amorphous mixed oxide of indium, gallium and zinc in the atomic proportions 2:1:2, Zn atom (bonded to 4 O; 3.90 Å from the defect) at an O vacancy holding one H (charge -1; as H on metal; the missing O was bonded to 2 In and 2 Zn; nearest metals In at 2.2 Å, In at 2.2 Å, Zn at 2.5 Å, Zn at 2.9 Å and Zn at 3.0 Å) / r²SCAN (remark: not checked against measurements; a learned potential made the glass; it may ionize in a larger cell; metals trap two of the electrons, and in HSE06 such forms are almost never as stable as charge +1; includes a lasting rearrangement of the glass; without the cell's charged background, about 0.2 eV higher per unit of positive charge; with the core hole its sign may differ) / initial-state contribution to the Zn 1s binding energy shift from the average over Zn atoms in the defect-free film -0.16 eV / initial-state ΔBE(Zn 1s) vs. the same atom without the defect 0.30 eV